First-principles data

[DFT-r2SCAN] cubic AlAs [F-43m, no. 216], Ti_Al at the (111) intrinsic stacking fault, charge state +1: Bader charge on Ti at the site closest to the fault plane = 1.57 e, nearest-neighbor distance of Ti on the site nearest the fault plane = 2.478 angstrom, Bader charge of Ti far from the fault = 1.56 e, dNN(Ti) far from the fault = 2.475 angstrom
[r2SCAN on r2SCAN+rVV10 geometries] bare anatase TiO2(101), surface Ti atom (bonded to 5 O, and to O of the adsorbate; 0.7 Å below the adsorbate-free surface's top heavy atom) beside the adsorbed product of the step MoO2Cl2 → MoO2Cl* + Cl*, coverage 0.86 per nm² (remark: the product may have lower forms): net Bader charge of the titanium atom in the ground state = 2.31 e, Bader charge of Ti with the core hole (hole charge included) = 2.11 e